LAK on r2SCAN geometries predicts that a Zn atom (bonded to 4 O; 2.60 Å from the defect) at interstitial H (charge +1; as a hydroxyl; nearest metals Zn at 2.6 Å, Zn at 2.6 Å, In at 2.8 Å, In at 2.9 Å and Ga at 3.2 Å) in low-density non-crystalline InGaZnO4 (mass density 5.24 g/cm³) (remark: such values missed their lab check; a learned potential made the glass) has a QCC C_Q for Zn-67 of -18.8 MHz. r2SCAN ΔSCF gives a vacancy of O next to a vacancy of Si in α-quartz SiO2 (P3221) (charge -2, atom: Si with 4 O at 1.54 to 1.68 Å, 3.0 Å from the defect) (remark: such values missed their lab check; the frozen core may make Si's shifts 10 to 20% too large) a Si 2p core-level shift relative to the perfect crystal of -3.12 eV, an initial-state Si 2p binding-energy shift with respect to the pristine crystal of -3.04 eV and a core-hole screening component of the silicon 2p XPS chemical shift vs. the defect-free crystal of -0.08 eV. RPBE at r2SCAN's lattice gives C on O's site next to interstitial H in α-Al2O3 (R-3c) (charge 0, C1 symmetry) a bond length r(H–C) in the defect centre of 1.092 Å. ωB97X-D3(BJ) predicts that gaseous SiH2ClBr⁺ (doublet, cation of: bromochlorosilane) has a zero-point energy EZP of 0.536 eV, a lowest harmonic vibrational frequency of 160 cm⁻¹ and a highest harmonic vibrational frequency of 2393 cm⁻¹. rev-vdW-DF2 predicts that the reaction MoO2(NH)* → MoO2* + NH* on Mo/N-terminated β-Mo2N(001) (remark: this method missed its lab check) has an activation energy from the adsorbed reactant of 0.95 eV. B2GP-PLYP-D3(BJ)//ωB97X-D3(BJ) predicts that the gas-phase ion-pair formation e⁻ + Zn(OH)(iPr-amd) → Zn(OH)⁻ + iPr-amd⁺ (rearranged) + e⁻ (iPr-amd: N,N'-diisopropylacetamidinato) (remark: not checked against measurements) has a 0 K thermochemical limit for the reaction of 7.74 eV. HSE06 on r2SCAN geometries predicts that an O atom (bonded to 2 Ga and 1 Zn; 2.87 Å from the defect) at an O vacancy holding one H (charge +1; as H on metal; the missing O was bonded to 2 In and 1 Ga; nearest metals Ga at 1.6 Å, In at 2.1 Å, In at 2.9 Å, In at 3.1 Å and Ga at 3.2 Å) in non-crystalline In–Ga–Zn oxide with [In]:[Ga]:[Zn] = 4:2:3 (remark: such values missed their lab check; a learned potential made the glass) has a ¹⁷O C_Q of 4.78 MHz. HSE06 on r2SCAN+rVV10 geometries gives an antiparallel bilayer of ZrSe2 in AbC AcB stacking (under a vertical pressure of 4 GPa, sites lettered from the bottom, anions in capitals) (remark: not checked against measurements) a calculated bandgap energy of 1.15 eV.